{"compound": "Sc3HfCo4", "space_group": "Pmmm", "method": "MACE-MPA-0 (machine-learned potential)", "bulk elastic modulus [GPa]": 126}
{"compound": "Fe5Pt2PdNi2", "space_group": "P4/mmm, #123", "system": "(100) plane strained biaxially by -1.2%", "method": "r2SCAN meta-GGA", "density of electronic states g(E) within roughly 0.2 eV on either side of the Fermi level [states/eV per atom]": 0.613, "spin polarization near the Fermi level [%]": -55.43, "largest single-site spin moment (m_max) [μ_B]": 3.100}